DFT results

Fe7Ge [I4/mmm] was studied in r2SCAN meta-GGA, where its net spin moment equals 2.32 Bohr magnetons per atom.